Compound; Symmetry; Functional; States at Fermi level with spin-orbit coupling [per eV per atom]; Cohesive energy with spin-orbit coupling [eV/atom]
HfZrFe; #12; DFT (r2SCAN); 0.73; 5.41